DFT results

When the reaction BuSH → C4H9* + S* + H* (in which further bonds part too; BuSH = butanethiol) on pristine W(110) (1.13 nm² cell) is calculated with optB88-vdW//r²SCAN+rVV10 (remark: r2SCAN+rVV10 missed its lab check on barriers; a lower path may exist), the transition-state energy relative to the adsorbed state is 0.89 eV and the transition-state energy relative to the separated reactants is -0.94 eV.

When the reaction B2H6 → B2H5* + H* (opening one of the surface's Si-Si bonds) on Si(110) surface with each topmost Si atom capped by one hydrogen atom (1.25 nm² cell) is calculated with HSE06-D3(BJ)//r²SCAN+rVV10 (remark: r2SCAN+rVV10 missed its lab check on barriers), the transition-state energy relative to the adsorbed state is 2.78 eV and the transition-state energy relative to the separated reactants is 2.55 eV.

We ran rev-vdW-DF2//r²SCAN+rVV10 on the reaction O-[C5H13O2Si]* + Hf(NEtMe)4 → O-Hf(NEtMe)3* + [C5H13O2Si]NEtMe (Hf(NEtMe)4 = tetrakis(ethylmethylamido)hafnium) at a full inhibitor layer of trimethoxy(propyl)silane (bound by Si(nPr)(OMe)3 + H* → SiC5H13O2* + CH4O; 2.8 per nm²), less one molecule per cell, on amorphous SiO2 with 4.1 OH/nm² (1.45 nm² cell) (remark: not checked against measurements; crowded by its periodic images; one patch of a glass that a learned potential made; the slab has a lower form) and found that its transition-state energy relative to the adsorbed state is 2.37 eV.

We ran rev-vdW-DF2//r²SCAN+rVV10 on the etch step (*N)2(*NH)SiF + PF5(g) → (*N)2SiF2···*NH(PF4) (PF5 adding across the Si-N back bond (to *NH)) on (0001)-oriented β-Si3N4 covered by NH2 and NH species at respective areal densities of 6.0 and 6.0 per nm² (1.50 nm² cell) (remark: r2SCAN+rVV10 missed its lab check on barriers; a higher saddle may lie on the way; other bonds change too; the saddle covers only a later part of the step) and found that its ΔE‡ relative to the adsorbed reactants is 4.07 eV, its transition-state energy relative to the separated reactants is 3.67 eV and its overall forward barrier (maximum energy rise between any two states in reaction order) is 4.07 eV.

When the reaction GeH4(g) + Cl* → H* + GeH3Cl(g) (exchange with a surface group; the two bonds swap partners) at a surface Si atom on Cl-covered pseudomorphic Si0.5Ge0.5(001)-2×1 with the in-plane lattice of Si, film strain −2.0% (2.36 nm² cell) is calculated with ωB97M-V//r²SCAN+rVV10 with a CCSD(T) cluster correction (remark: not checked against measurements; one random arrangement of the alloy), the forward reaction barrier from the adsorbed state is 1.68 eV, the transition-state energy relative to the separated reactants is 1.54 eV, the energy barrier of the reverse surface reaction, from adsorbed products is 1.49 eV and the overall energy barrier including desorption (largest rise from any state to a later one) is 1.68 eV.

When the ligand transfer O* + MoF6 → O-MoF5* + F*, which hands F to a top Mo atom (originally bonded to 6 O) on bare (010) surface of α-MoO3 (1.29 nm² cell) is calculated with rev-vdW-DF2//r²SCAN+rVV10 (remark: not checked against measurements; a higher saddle may lie on the way; a lower path may exist; the slab may be too thin), the intrinsic barrier from the adsorbed state is 1.08 eV, the transition-state energy relative to the separated reactants is 0.85 eV, the reverse reaction barrier is 0.38 eV and the largest cumulative energy rise between any state and a later one on the reaction pathway is 1.08 eV.

When the reaction C2H3O2* + H2O → AcOH + OH* at a full inhibitor layer of acetic acid (bound by AcOH + OH* → C2H3O2* + H2O; 3.9 per nm²) on amorphous Ta2O5 with 4.7 OH/nm² (1.27 nm² cell) is calculated with optB88-vdW//r²SCAN+rVV10 (remark: r2SCAN+rVV10 missed its lab check on layers' densities and losses; includes a rearrangement of the surface; one patch of a glass that a learned potential made; the reference surface relaxed to a lower form; the slab has a lower form), the transition-state energy relative to the adsorbed state is 0.18 eV.

When the reaction SiH2* → SiH* + H* (decomposition of an adsorbed fragment; the group's H moves to a surface Ge atom that is two bonds from its site) bridging the two atoms of one dimer (Ge and Ge) on otherwise adsorbate-free Ge(001)-2×1 at +1.5% in-plane strain (2.64 nm² cell) is calculated with HSE06-D3(BJ)//r²SCAN+rVV10 (remark: r2SCAN+rVV10 missed its lab check on barriers), the forward reaction barrier, Ea,fwd is 1.52 eV and the Ea,rev is 1.21 eV.

We ran r²SCAN on r²SCAN+rVV10 geometries on the reaction Si-N + H2S → Si-SH + H-N of one molecule with one Si-N bond in a-SiCN:H (39 at.% H, Si36N22C28H54) (at the bond with the lowest transition state found) (remark: barely checked against measurements; the glass is a bond-switching model; probably about 0.2 eV too low, to judge by coupled cluster on molecules; not counting bonds whose product is barely a minimum; the attacked bond doesn't fully break; a higher saddle may lie on the way) and found that its Ea (from the molecule's lowest state next to the bond) is 0.60 eV.

We ran optB88-vdW//r²SCAN+rVV10 on the reaction Mo(CO)6 → Mo(CO)5* + CO on TiN(111) capped by 1 ML O in the next-layer N positions, with one in three O bearing H (0.93 nm² cell) (remark: r2SCAN+rVV10 missed its lab check on barriers; the saddle may be that of another motion) and found that its transition-state energy relative to the adsorbed state is 1.26 eV and its transition-state energy relative to the separated reactants is 0.66 eV.

We ran r²SCAN+rVV10 on the etch step *TiBr + *Br → TiBr2(g) (the Ti is an adatom, and takes Br from the terrace) on Ti(0001) at a terrace loading of 3.4 Br/nm² (1.19 nm² cell) (remark: not checked against measurements; a higher saddle may lie on the way; r2SCAN+rVV10's magnetism here may be an artefact) and found that its ΔE‡ is 0.10 eV and its transition-state energy relative to the adsorbed products is 0.09 eV.

We ran optB88-vdW//r²SCAN+rVV10 on the reaction HfCp2Cl2 → C10H9Cl2Hf* + H* (by C-H scission; HfCp2Cl2 = dichlorobis(cyclopentadienyl)hafnium) on pristine Pt(111) (1.07 nm² cell) (remark: r2SCAN+rVV10 missed its lab check on barriers; a lower path may exist; a lower, reacted state exists; its electronic state is in doubt) and found that its transition-state energy relative to the adsorbed state is 0.61 eV.

We ran r²SCAN+rVV10 on the etch step Cl2(g) → Cl (on 1 Hf and 1 O) + Cl (on 2 Hf) (Cl2 breaking its Cl-Cl bond) on clean monoclinic HfO2(001) surface (1.06 nm² cell) (remark: not checked against measurements; a barrierless path may exist; a higher saddle may lie on the way; the saddle covers only a later part of the step; the saddle may be that of another motion; the surface is metastable, as it has a lower form) and found that its transition-state energy relative to the initial state of the path is 0.10 eV, its transition-state energy relative to the separated reactants is -1.52 eV and its largest cumulative energy rise between any state and a later one on the reaction pathway is 0.10 eV.

When the ligand transfer F* + GeCl4 → Cl* + GeFCl3, which hands Cl to a top Zr atom (originally bonded to 5 F and 3 O) on fluorinated monoclinic ZrO2(-111) surface at a F coverage of 18.0 nm⁻² (1.33 nm² cell) is calculated with ωB97M-V//r²SCAN+rVV10 (remark: r2SCAN+rVV10 missed its lab check on barriers; a higher saddle may lie on the way; the starting site has a lower form; the surface is metastable, as it has a lower form), the intrinsic barrier from the adsorbed state is 0.79 eV, the transition-state energy relative to the separated reactants is 0.26 eV, the transition-state energy relative to the adsorbed products is 0.08 eV and the overall barrier including desorption (largest rise from any state to a later one) is 1.02 eV.

When the ligand transfer F* + SiBr4 → Br* + SiFBr3, which hands Br to a top Zn atom (originally bonded to 4 F and 1 O) on fluorinated (10-10)-oriented wurtzite ZnO, fluorine areal density 11.9×10¹⁴ cm⁻² (1.34 nm² cell) is calculated with RPBE//r²SCAN+rVV10 (remark: r2SCAN+rVV10 missed its lab check on barriers; the surface is metastable, as it has a lower form), the intrinsic barrier from the adsorbed state is 0.82 eV, the transition-state energy relative to the separated reactants is 1.28 eV, the transition-state energy relative to the adsorbed products is 1.83 eV and the overall barrier including desorption (largest rise from any state to a later one) is 1.28 eV.

We ran r²SCAN+rVV10 on the reaction Si-O + HCl → Si-Cl + H-O of one molecule with one Si-O bond in a-Si2N2O (at the bond with the lowest transition state found) (remark: barely checked against measurements; a learned potential made the glass; probably about 0.2 eV too low, to judge by coupled cluster on molecules; the molecule may have easier ways to react; the attacked bond doesn't fully break) and found that its Ea (from the molecule's lowest state next to the bond) is 0.39 eV.

We ran rev-vdW-DF2//r²SCAN+rVV10 on the ligand transfer O* + SOCl2 → O-SOCl* + Cl*, which hands Cl to a top In atom (originally bonded to 5 O) on bare (111) facet of bixbyite-structured In2O3 (1.78 nm² cell) (remark: not checked against measurements; the barrier may be largely the molecule's release from another site; the ligand ends on another atom) and found that its intrinsic barrier from the adsorbed state is 0.60 eV, its transition-state energy relative to the separated reactants is -0.26 eV and its reverse reaction barrier is 1.88 eV.

We ran optB88-vdW//r²SCAN+rVV10 on the reaction BuPO3H2 → C4H10O3P* + H* (by C-H scission; BuPO3H2 = butylphosphonic acid) on pristine Co(0001) (1.47 nm² cell) (remark: r2SCAN+rVV10 missed its lab check on barriers) and found that its transition-state energy relative to the adsorbed state is 0.99 eV and its transition-state energy relative to the separated reactants is -0.37 eV.

We ran rev-vdW-DF2//r²SCAN+rVV10 on the reaction H* + H* → H2(g) (recombinative desorption) at two bonded surface atoms (Ga-H and As-H) on otherwise bare GaAs(110) (1.35 nm² cell) (remark: r2SCAN+rVV10 missed its lab check on barriers; a higher saddle may lie on the way) and found that its forward reaction barrier, Ea,fwd is 1.28 eV and its energy barrier of the reverse surface reaction, from adsorbed products is 1.33 eV.

We ran rev-vdW-DF2 on r²SCAN+rVV10 geometries on the reaction Si-N + CH3OH → Si-OCH3 + H-N of one molecule with one Si-N bond in a-SiN:H with 20 at.% H (Si44N62H26 model) (mean over 3 typical bonds) (remark: barely checked against measurements; the glass is a bond-switching model; probably about 0.2 eV too low, to judge by coupled cluster on molecules; many such bonds gave no path; at some sites the attacked bond doesn't fully break; a higher saddle may lie on the way; at some sites it includes the molecule's move from another atom, where it may react more easily) and found that its Ea (from the molecule's lowest state next to the bond) is 1.76 eV.

When the reaction H(g) + H* → H2(g) (abstraction by a radical) at a surface N adatom on GaN (0001) growth surface, 2×2, with N adatoms and H surface coverage (1.05 nm² cell) is calculated with HSE06-D3(BJ)//r²SCAN+rVV10 (remark: r2SCAN+rVV10 missed its lab check on barriers), the forward reaction barrier from the adsorbed state is 0.48 eV, the transition-state energy relative to the separated reactants is 0.48 eV, the energy barrier of the reverse surface reaction, from adsorbed products is 0.12 eV and the overall energy barrier including desorption (largest rise from any state to a later one) is 0.48 eV.

When the reaction O-H* + AsH3 → O-AsH2* + H2 on amorphous Al2O3 with 7.2 OH/nm² (1.11 nm² cell) is calculated with r²SCAN+rVV10 (remark: this method missed its lab check on barriers; a lower path may exist; one patch of a glass that a learned potential made; the slab has a lower form), the transition-state energy relative to the adsorbed state is 1.98 eV and the transition-state energy relative to the separated reactants is 1.57 eV.

We ran RPBE//r²SCAN+rVV10 on the reaction aniline → C6H6N* + H* (by C-H scission) on bare Cu(110) (1.08 nm² cell) (remark: r2SCAN+rVV10 missed its lab check on barriers) and found that its transition-state energy relative to the adsorbed state is 1.13 eV and its transition-state energy relative to the separated reactants is 1.51 eV.

When the reaction O-H* + In(acac)3 → O-In(acac)2* + Hacac (first ligand exchange) on amorphous InGaZnO4 with 6.9 OH/nm² (1.16 nm² cell) is calculated with HSE06-D3(BJ)//r²SCAN+rVV10 (remark: r2SCAN+rVV10 missed its lab check on barriers; crowded by its periodic images; one patch of a glass that a learned potential made), the forward reaction barrier from the adsorbed state is 0.73 eV, the transition-state energy relative to the separated reactants is -1.21 eV and the energy barrier of the reverse surface reaction, from adsorbed products is 0.04 eV.

We ran rev-vdW-DF2//r²SCAN+rVV10 on the reaction AlCH3(g) + H* → AlH(CH3)* (insertion in a surface bond) at a surface Si atom on H-passivated 4H-SiC(0001) (0.98 nm² cell) (remark: not checked against measurements) and found that its forward reaction barrier from the adsorbed state is 0.49 eV, its transition-state energy relative to the separated reactants is 0.25 eV, its reverse barrier from an intermediate is 1.46 eV and its max(Ej − Ei) over all states i and later states j of the reaction path is 0.49 eV.

When the reaction C2H3O* + H2O → C2H4O + OH* at a full inhibitor layer of acetic acid (bound by AcOH → C2H3O* + O* + ½ H2; 3.9 per nm²) on pristine Mo(110) (1.54 nm² cell) is calculated with rev-vdW-DF2//r²SCAN+rVV10 (remark: r2SCAN+rVV10 missed its lab check on layers' densities and losses), the transition-state energy relative to the adsorbed state is 0.81 eV, the transition-state energy relative to the separated reactants is 0.36 eV, the reaction energy from the separated reactants to the adsorbed products is -0.43 eV, the overall reaction energy, separated reactants to separated products is 0.66 eV, the reaction energy including product desorption, relative to the separated reactants, with the surface annealed is 0.11 eV and the energy required to desorb the gaseous product is 1.10 eV.